Ta4RhAu3 (No. 139)
functional: SCAN
remark: doubtful: it includes the strain energy of another functional's geometry
energy of mixing from TaRh and TaAu in the P4/mmm structure: -13.83 meV/atom

Lu2AgP2O (No. 12)
functional: MACE-MPA-0 (machine-learned potential)
shear modulus (Hill average): 48.67 GPa
Young's modulus (Hill average): 125.4 GPa
Poisson's ratio (Hill average): 0.289
longitudinal speed of sound in a polycrystal: 4.428 km/s
transverse speed of sound in a polycrystal: 2.414 km/s
elastic Debye temperature: 307.3 K

HfTaWMo (Pm), on the lattice of TiTaWMo
functional: DFT (PBEsol)
density of states within about 0.2 eV of the Fermi level: 0.915 states/eV per atom
mean Fermi velocity: 4.698 10⁵ m/s
Drude plasma energy (mean over directions): 7.062 eV
resistivity times mean free path, ρλ (mean over directions): 6.221 10⁻¹⁶ Ω m²

MoN2 (No. 187), +1.5% biaxial strain in the (0001) plane
functional: r2SCAN meta-GGA
energy relative to the unstrained cell: 8.158 meV/atom
mean in-plane stress, positive in tension: 9.410 GPa

GaSc3SeTe5 (No. 6)
functional: HSE06 hybrid DFT
remark: doubtful: it includes the strain energy of another functional's geometry
formation energy: -1.2 eV per atom

Ta4NiIr7 (No. 12), +2% biaxial strain in the (001) plane
functional: DFT (PBEsol)
remark: without LO-TO splitting
highest zone-center phonon: 196 cm⁻¹

Ba2Sb2O5 (P21/c)
functional: DFT (PBEsol)
bulk modulus: 60 GPa

ordered Cd0.5Zn0.5S0.75Te0.25 (No. 156)
functional: MACE-MPA-0 (machine-learned potential)
formation energy: -0.6 eV per atom

YPd2Al (No. 194), at 3 GPa
functional: HSE12
lowest optical phonon at the zone centre (negative if imaginary): 77.14 cm⁻¹

ScInGaAl (Pmmm)
functional: AM05
volume: 18 Å³ per atom

CaRh3SiGe (No. 187)
functional: HSE06 hybrid DFT
lowest optical phonon at the zone centre (negative if imaginary): 83.76 cm⁻¹

KRhSe2 (No. 166)
functional: DFT (PBEsol)
calculated band gap: 0.7 eV

CaLaIn4 (No. 44), -1% uniaxial strain along [100]
functional: PET-MAD-S 1.6 (machine-learned potential)
volume: 27 Å³ per atom

Ba2Au2CoO2Se2 (No. 139), on the lattice of Ba2Ag2CoO2Se2
functional: PBEsol+DMFT
largest lasting moment of a d shell in the paramagnet: 2.857 μB
largest instantaneous moment of a d shell: 2.896 μB

Ba2CaSeO6 (No. 225)
functional: HSE06 hybrid DFT
volume: 14 Å³ per atom

Co3Ni (No. 221), at 3 GPa
functional: r2SCAN meta-GGA
lattice constant a: 3.483 Å
density: 9.259 g/cm³
mean distance to the nearest neighbour: 2.463 Å
shortest distance from Co to its first shell of neighbours: 2.463 Å
longest distance from Co to its first shell of neighbours: 2.463 Å
change in volume: -1.301 %